HfSnO4 (space group C2/c)
functional: DFT-PBEsol
static k value: 23

WSe3 (space group Pm-3m, cubic), +2.4% biaxial strain in the (001) plane
functional: GFN1-xTB (tight binding)
volume: 31 Å³/atom